First-principles data

Calculations on O-deficient, C-doped tetragonal Hf0.5Zr0.5O2 (P42/nmc) with 3.12% C on anion sites and 3.12% compensating vacancies on O sites (zero external stress, random alloy modelled by one Hf16Zr16C2O60 SQS) with PBEsol (remark: the same calculation in r2SCAN+rVV10 missed its lab check) yield an orientationally averaged static dielectric constant, clamped cell of 45.3, a lowest principal clamped static permittivity ε^S of 21.8, an ε2^S (static, ε1^S ≤ ε2^S ≤ ε3^S, principal values) of 51.3 and a highest principal static relative permittivity at constant strain of 62.8.